First-principles data

Q: What does r2SCAN give for VMn5Ga2 (I4/mmm)?
A: The width of hyperbolic range is 0.00 eV and the mean interband ε2 from 800 to 2500 nm is 28.